Computed values

Calculations on an O vacancy holding one H in amorphous Ga-Zn oxide (Ga:Zn = 5:1) (charge -1, with H bonded to Ga at 1.62 Å, Zn at 1.79 Å, and 2.56 Å from the nearest O) with r2SCAN meta-GGA (remark: a learned potential made the glass; this method's wavenumbers just missed their lab check) yield a frequency of the highest harmonic H mode of 1786 cm^-1 and a Bader charge of H of -0.45 e.